Simulation summary

We ran MACE-MPA-0 (machine-learned potential) on BaCaAl4Se4Te4 in C222 and found that its max. Γ phonon freq. (computed cell) is 377.2 cm^-1. When SrCaMnBiO6 in Cm is calculated with MACE-MPA-0 (machine-learned potential), the max. Γ phonon freq. (computed cell) is 450.5 cm^-1 and the ΔH_mix relative to Ca2MnBiO6 (C2/m) and Sr2MnBiO6 (C2/m) is 7.797 meV atom⁻¹. When Y7ScO12 in Pm is calculated with MACE-MPA-0 (machine-learned potential), the max. Γ phonon freq. (computed cell) is 592.1 cm^-1. We ran MACE-MPA-0 (machine-learned potential) on Zr2Nb2Ta4SiGe3 in I4mm and found that its max. Γ phonon freq. (computed cell) is 355.0 cm^-1 and its ΔH_mix relative to ZrNbTa2Ge2 (P4mm) and ZrNbTa2Si2 (P4mm) is -9.943 meV atom⁻¹. We ran PET-MAD-S 1.6+D3(BJ) (machine-learned potential) on AsPN2F4 in Cm and found that its max. Γ phonon freq. (computed cell) is 1225 cm^-1 and its ΔH_mix relative to PNF2 (Cmc21) and AsNF2 (Cmc21) is 7.787 meV atom⁻¹. We ran PBEsol on Ba2UMnS5O in I4mm and found that its max. Γ phonon freq. (computed cell) is 573.5 cm^-1 and its maximum site-projected spin moment is 3.563 μB. We ran MACE-MPA-0 (machine-learned potential) on KHfBr3 in P63/mmc and found that its max. Γ phonon freq. (computed cell) is 167.0 cm^-1. When Nb3Co in Pm-3n is calculated with BEEF-vdW, the max. Γ phonon freq. (computed cell) is 313.7 cm^-1, the polycrystalline Poisson's ratio ν (Hill average) is 0.307, the polycrystalline longitudinal elastic wave velocity vl is 5.922 km s⁻¹, the transverse acoustic velocity vT in polycrystalline form is 3.123 km s⁻¹ and the Debye temperature from elastic wave velocities is 409.1 K. When BaPbMgF6 in Cmcm is calculated with SevenNet-0 (machine-learned potential), the max. Γ phonon freq. (computed cell) is 487.9 cm^-1. When ordered Cu4Sn0.5Ge0.5 in P422 is calculated with PET-OMAD-S (machine-learned potential), the max. Γ phonon freq. (computed cell) is 274.1 cm^-1. We ran r2SCAN on NaNbO3 in R3c and found that its max. Γ phonon freq. (computed cell) is 916.2 cm^-1. We ran SevenNet-0 (machine-learned potential) on BiSb3O2S4 in Cm and found that its max. Γ phonon freq. (computed cell) is 584.3 cm^-1 and its ΔH_mix relative to Bi2OS2 (C2/m) and Sb2OS2 (C2/m) is 20.21 meV atom⁻¹. When ScAl2B3N6 in P31m is calculated with MACE-MPA-0 (machine-learned potential), the max. Γ phonon freq. (computed cell) is 1003 cm^-1. When MnV3Cr3Ru in Pmmm is calculated with HSE06, the max. Γ phonon freq. (computed cell) is 360.9 cm^-1, the polycrystalline Poisson's ratio ν (Hill average) is 0.278, the polycrystalline longitudinal elastic wave velocity vl is 7.587 km s⁻¹, the transverse acoustic velocity vT in polycrystalline form is 4.207 km s⁻¹ and the Debye temperature from elastic wave velocities is 610.5 K. We ran SevenNet-0 (machine-learned potential) on Sr4Li4CuAg3O8 in Pm and found that its max. Γ phonon freq. (computed cell) is 692.3 cm^-1. We ran MACE-MPA-0 (machine-learned potential) on CaMgTi2O6 in Pmn21 and found that its max. Γ phonon freq. (computed cell) is 789.8 cm^-1. When Sr2Sc2Ag2Te3Se3 in Amm2 is calculated with PET-OMat-S+D3(BJ) (machine-learned potential), the max. Γ phonon freq. (computed cell) is 223.6 cm^-1 and the ΔH_mix relative to SrScAgTe3 (Cmcm) and SrScAgSe3 (Cmcm) is 15.57 meV atom⁻¹. We ran PET-MAD-S 1.6 (machine-learned potential) on Zn8N4H3F in C222 and found that its max. Γ phonon freq. (computed cell) is 957.0 cm^-1. We ran SevenNet-l3i5 (machine-learned potential) on Hf4Zr4Ir4Co3Ni in P-43m (remark: not the ground state) and found that its max. Γ phonon freq. (computed cell) is 188.5 cm^-1 and its ΔH_mix relative to HfZrIrCo (F-43m) and HfZrIrNi (F-43m) is -3.500 meV atom⁻¹. When Mn2VCr3W2O16 in Imm2 is calculated with SevenNet-l3i5 (machine-learned potential) (remark: not the ground state), the max. Γ phonon freq. (computed cell) is 858.1 cm^-1 and the ΔH_mix relative to MnCr2WO8 (Cmmm) and MnV2WO8 (Cmmm) is -8.475 meV atom⁻¹. When Ba4ZrTa2RuO12 in R-3m is calculated with PBEsol, the max. Γ phonon freq. (computed cell) is 839.0 cm^-1. We ran EAM (force field) on NiPd3Al4Pb4 in P-43m and found that its max. Γ phonon freq. (computed cell) is 180.4 cm^-1 and its ΔH_mix relative to NiAlPb (F-43m) and PdAlPb (F-43m) is 1.382 meV atom⁻¹. When Lu4Te3O4 in C2/m is calculated with MACE-MPA-0 (machine-learned potential), the max. Γ phonon freq. (computed cell) is 439.8 cm^-1. We ran SevenNet-l3i5 (machine-learned potential) on Ba2LaRuS6 in Fm-3m (remark: not the ground state) and found that its max. Γ phonon freq. (computed cell) is 406.6 cm^-1. We ran MACE-MPA-0 (machine-learned potential) on LuScMn2Fe2C4 in C2 and found that its max. Γ phonon freq. (computed cell) is 761.8 cm^-1 and its ΔH_mix relative to LuScMn4C4 (F222) and LuScFe4C4 (F222) is 6.343 meV atom⁻¹. We ran PET-OMat-S (machine-learned potential) on BaSrSi3 in Amm2 and found that its max. Γ phonon freq. (computed cell) is 425.4 cm^-1. When Mg8Ni5PdCu2 in P2/m is calculated with EAM (force field), the max. Γ phonon freq. (computed cell) is 338.6 cm^-1. When SrCaU2O8 in P2/m is calculated with r2SCAN, the max. Γ phonon freq. (computed cell) is 686.4 cm^-1 and the ΔH_mix relative to SrUO4 (R-3m) and CaUO4 (R-3m) is 6.421 meV atom⁻¹. We ran PET-OMat-S+D3(BJ) (machine-learned potential) on Ag4Hg2SiGeS6Te2 in Pm and found that its max. Γ phonon freq. (computed cell) is 503.6 cm^-1 and its ΔH_mix relative to Ag2HgGeS3Te (Cm) and Ag2HgSiS3Te (Cm) is 0.592 meV atom⁻¹. We ran PBEsol on Li3PS2O2 in Fmm2 and found that its max. Γ phonon freq. (computed cell) is 990.7 cm^-1. We ran PET-MAD-S 1.6 (machine-learned potential) on AgTeCl3F3 in Fmm2 and found that its max. Γ phonon freq. (computed cell) is 470.6 cm^-1. We ran PET-OMAD-S (machine-learned potential) on Pt8ZnIn5Ga2 in Amm2 and found that its max. Γ phonon freq. (computed cell) is 206.8 cm^-1.